Formula & Symmetry & Case & Functional & Remark & Result \\
\hline
Nb2CuSi2 & Immm & (010) surface, 12.9 Å film & DFT-r2SCAN & - & surface energy γ 2.24 J/m² \\
orthorhombic Ge2SSe & Pmc21, No. 26 & free-standing 2D crystal, 2 layers thick & rev-vdW-DF2 & - & orientationally averaged effective hole mass (harmonic average) 0.444 m_0 \\
tetragonal NiRu2GeSi2 & P4/mmm, No. 123 & (110) facet, 4.2-Å-thick slab & BEEF-vdW & - & E_vac − EF 5.05 eV \\
Ca2Pt3Cu & R-3m & neutral Ca-on-Pt antisite, 24-atom cell, from the pure elements & DFT-r2SCAN & - & E_form 2.49 eV \\
HfTaS2Se2 & P2/m & - & DFT (LDA) & doubtful: it includes the strain energy of another functional's geometry & E_form -1.27 eV per atom \\
Ba3InSe4Cl & I4/mcm & neutral Cl vacancy, 36-atom cell & DFT-r2SCAN & doubtful: the cell's symmetry or starting geometry may have kept it from a lower structure & mean radial displacement of the defect's first coordination shell (positive outward) 0.141 angstrom; maximum atomic displacement in the host lattice 0.209 angstrom \\
orthorhombic Ga8P3As3Sb2 & Amm2, No. 38 & - & vdW-DF-C09 & - & theoretical widest DOS gap near the Fermi level EF 0.352 eV; theoretical highest occupied to lowest unoccupied eigenvalue gap 0.352 eV \\
VHfO4 & - & (001) slab, ~10 Å slab cut parallel to the {110} planes of the tetragonal parent structure & mBEEF & - & E_vac − EF 7.75 eV \\
AgSnBi & R-3m & - & DFT-PBEsol & - & electronic DOS in a window of about ±0.2 eV centered on the Fermi energy 0.308 states/eV per atom; shear modulus (VRH average) 14.73 GPa; E_VRH 39.74 GPa; elastic modulus C11 58.55 GPa; elastic modulus C12 35.79 GPa; elastic modulus C13 35.33 GPa \\
Mg3Ir2PtIn3 & P-62m & (10-10) surface, 19.7 Å film & vdW-DF-C09 & - & E_vac − EF 3.93 eV \\
monoclinic Ni5Pd2Pt2 & C2/m, No. 12 & - & DFT-PBEsol & - & E_form -0.02 eV per atom \\
HfAuAg & P4/mmm & (110) surface, 5.0 Å film & r2SCAN+SOC & - & E_vac − EF 4.46 eV \\
trigonal Al4CuCo & P3m1, No. 156 & Ga substituting for Al (next to 9 Al and 3 Cu), site fraction 1/16 & DFT-PBEsol & - & energy of substitution 0.10 eV \\
Sn4SSe7 & - & Bi substituting for Se (site 7 of 7) in a sheet, 1 in 21 & r2SCAN+rVV10 & doubtful & energy of substitution 1.86 eV \\
tetragonal Pd2GeSi & P4mm, No. 99 & Ag substituting for Pd (10-fold site), site fraction 1/16 & DFT-HSE06 & - & energy of substitution 2.26 eV \\
orthorhombic ZrTeS4 & Pmn21, No. 31 & P substituting for S (site 1 of 4), site fraction 1/16 & HSE06+D3(BJ) & doubtful: it includes the strain energy of another functional's geometry & energy of substitution 2.73 eV \\
rhombohedral HfSc2Mg & R-3m, No. 166 & (11-20) facet, 11.1-Å-thick slab & optPBE-vdW & - & electronic DOS in a window of about ±0.2 eV centered on the Fermi energy 1.361 states/eV per atom \\
TaNbW2S8 & P-6m2 & N substituting for S (site 2 of 4), 1 in 24 & r2SCAN+D3(BJ) & - & unit-cell edge length a 3.235 angstrom; c 24.58 angstrom; average distance from the dopant site to its 3 nearest neighbors 2.015 angstrom; per-atom volume change ΔV/V0 -0.503 % \\
NiAu5Cu6 & Cmmm & neutral Au vacancy (site 3 of 3), 36-atom cell, from the pure elements & DFT-HSE06 & doubtful: it includes the strain energy of another functional's geometry & E_form 0.98 eV \\
HfVPd3Te10 & P1 & neutral Te vacancy (site 7 of 10), 30-atom cell & DFT-HSE06 & - & electronic DOS in a window of about ±0.4 eV centered on the Fermi energy 0.298 states/eV per atom; spin polarisation of the electronic states near the Fermi level 9.01 %; total magnetic moment per cell 2.927 Bohr magnetons; maximum local spin moment 1.930 Bohr magnetons \\
rhombohedral InTl2YBr6 & R3, No. 146 & Cd substituting for In, site fraction 1/4 & r2SCAN+rVV10 & doubtful: it relaxed to a cell whose proportions differ from the given one's by over 8% & total magnetic moment per cell 1 Bohr magnetons; maximum local spin moment 0.437 Bohr magnetons \\
trigonal Pt8LaCa3 & P3m1, No. 156 & neutral Pt vacancy (site 1 of 4), simulation box of 36 atoms & DFT-r2SCAN & - & mean radial displacement of the defect's first coordination shell (positive outward) 0.006 angstrom; maximum atomic displacement in the host lattice 0.044 angstrom \\
monoclinic Zr2S3Se & C2/m, No. 12 & free-standing 2D crystal, 2 layers thick & r2SCAN+D3(BJ) & - & electron affinity (EA) 5.32 eV \\
monoclinic Pt2Se3Te & P2/m, No. 10 & free-standing 2D crystal, 1L & optB88-vdW & - & VBM depth below vacuum 5.28 eV \\
monoclinic In2Ba2O5 & C2/m, No. 12 & - & DFT-PBEsol & without LO-TO splitting & highest phonon wavenumber at q = 0 (without LO–TO splitting) 567 cm^-1 \\
tetragonal RbCsH2Cl4 & I422, No. 97 & (100) facet, 3.6-Å-thick slab & DFT-HSE06 & - & theoretical lowest direct band-gap energy E_dir 6.450 eV \\
orthorhombic AlRu6Ti5 & Immm, No. 71 & (001) facet, 6.4-Å-thick slab & DFT-r2SCAN & - & E_vac − EF 4.78 eV \\
rhombohedral CdCN2 & R-3m, No. 166 & Sb substituting for Cd, site fraction 1/8 & DFT-r2SCAN & - & theoretical widest DOS gap near the Fermi level EF 2.003 eV; theoretical highest occupied to lowest unoccupied eigenvalue gap 0.000 eV \\
InGaP2 & Pmc21 & - & DFT-HSE06 & - & average volume per atom 22.9 A^3/atom \\
tetragonal MnMg3O4 & I4/mmm, No. 139 & (100) facet, 10.6-Å-thick slab & DFT-r2SCAN & not the ground state & surface energy γ 0.95 J/m² \\
W3Mo5 & Pmm2 & Cr substituting for Mo (site 4 of 5), 5% Cr & r2SCAN+SOC & - & electronic DOS in a window of about ±0.4 eV centered on the Fermi energy 0.529 states/eV per atom \\
In3As2Sb & P-3m1 & neutral Sb interstitial, 24-atom cell & PBEsol+D3(BJ) & - & electronic DOS in a window of about ±0.4 eV centered on the Fermi energy 0.346 states/eV per atom \\